Task: estimate the rev-vdW-DF2 result for the band of the Mo-Cl stretch of Cl bonded to Mo (mixed with the skeletal bend at Mo bonded to Cl and three O; one mode per cell) at the reacting site after the step O-H* + MoO2Cl2 → O-MoO2Cl* + HCl on Ge(100)-(2×1) with coadsorbed OH and H (one pair per dimer, all OH along one edge of the dimer row) (1.3 nm² cell) (remark: not checked against measurements; the product may have lower forms).
Answer: IR intensity per cell with the field normal to the surface 25 km/mol

Task: estimate the DFT-r2SCAN result for a freestanding [110]-oriented nanowire, 1.69 nm in diameter, of Ir [Fm-3m, no. 225] (43 atoms per repeat, 300 K, current along the wire) (remark: not checked against measurements; the k-mesh may miscount a channel).
Answer: conductance in the ballistic limit 44.5 G₀, ballistic conductance normalised to cross-sectional area 1.53 ×10¹⁵ S/m², conductance per unit cross section relative to bulk in the ballistic limit 0.761 and relative conductivity σ/σ_bulk (constant-τ approximation, same τ for both) 0.447

Q: What does LC-ωPBE-D3(BJ)/SMD//B3LYP-D4 with no outer waters give for the reaction [Hf(OH)6]²⁻ + HF ⇌ [HfF(OH)5]²⁻ + H2O in aqueous solution (remark: not checked against measurements, and ωB97M-V/SMD's mean absolute error on binding constants is 8.1 log units)?
A: The base-10 logarithm of the equilibrium constant at 25 °C is 14.5.

Task: estimate the PBEsol ΔSCF on r²SCAN+rVV10 geometries result for a C atom (in C4H11NSi; bonded to 3 H and N; one of 2 alike) of the adsorbed product of the step O-SiMe2(NMe2)* + H → O-SiMe(NMe2)(CH2)* + H2 (earlier: SiMe2(NMe2)2 binds at O-H and loses NMe2 as HNMe2) on α-cristobalite SiO2(101) with 4.9 single silanols per nm² (coverage 0.61 per nm²) (remark: not checked against measurements; the product may have lower forms).
Answer: C 1s core-electron binding energy shift (ΔCEBE) from C with 3 H and one N as bonded neighbors in an isolated Me2Si(NMe2)2 molecule 0.18 eV

Q: What does optB88-vdW//rev-vdW-DF2 give for the reaction Me-amd* + CH3OH* → HMe-amd* + CH3O* on Ru(0001) (HMe-amd: N,N'-dimethylacetamidine, Me-amd: N,N'-dimethylacetamidinate) (remark: the same calculation in rev-vdW-DF2 missed its lab check)?
A: The activation energy relative to the separately adsorbed reactants is 0.14 eV.

Q: What does DLPNO-CCSD(T)/CBS//B3LYP-D4 plus ωB97M-V/SMD solvation with no outer waters give for [Co(H2O)6]³⁺(aq) + NH3(aq) ⇌ [Co(NH3)(H2O)5]³⁺(aq) + H2O (remark: the same calculation in ωB97M-V/SMD missed its lab check; the method's mean absolute error on like measurements is 9.5 log units)?
A: The log₁₀ K_bind (25 °C) is 13.8.

Q: What does DFT-r2SCAN give for a twin boundary parallel to (101) in β-phase Ga2O3 (remark: not checked against measurements)?
A: The excess energy of the grain boundary per unit area is 0.274 J m⁻² and the GB excess volume per unit area is 0.02 angstrom.

Q: What does RPBE give for Cd on the Ta site in rock-salt TaC [Fm-3m, no. 225] (remark: not checked against measurements)?
A: The triply degenerate eigenvalue of the elastic dipole tensor (> 0 for dilatation of the crystal) is 9.2 eV.

Task: estimate the DFT-r2SCAN result for an In atom (bonded to 5 O at 2.04 to 2.43 Å) in amorphous phase of InGaZnO4 (3 K/ps quench) (defect-free, quenched sample 2) (remark: such values missed their lab check, which had only other elements; a learned potential made the glass).
Answer: C_Q(¹¹⁵In) 226 MHz and η (EFG) 0.89

Q: What does r²SCAN-D4/SMD//B3LYP-D4 give for the aqueous cleavage of the Si-O bond of Si(OH)3-OSn(OH)3 (a cluster model of a silicate of Sn) by water (helped by H3PO4) (3 further explicit waters, etchant at 1 mol/L, associative path) (remark: this method missed its lab check; in ωB97M-V/SMD it lies below a neighboring minimum, so is no barrier from that side; includes the metal's uptake of water; the metal may hold too few waters; forms with a further bridge, which can be much lower, were left out)?
A: The G(TS3, H transfer) − G(isolated reactants) at 25 °C is -8.2 kJ/mol.

Task: estimate the DFT-HSE06 result for Zr on the Cd site in hexagonal CdSe.
Answer: minimum Zr–Se interatomic distance in charge state +2 2.55 angstrom and displacement of Zr from the lattice site in charge state +2 0.03 angstrom

Q: What does binary-encounter-Bethe (BEB) theory on Hartree-Fock orbitals with an ωB97M-V threshold give for gaseous InFCl (name: chlorofluoroindium) (remark: not checked against measurements)?
A: The maximum total electron ionization cross section σ_max is 7.66 Å² and the electron energy at the peak of the ionisation cross section is 84 eV.